Calculated properties

r2SCAN predicts that K3CeF8 in Pm-3m, no. 221 has a transparency bandwidth above the plasmon resonance of 0.00 eV.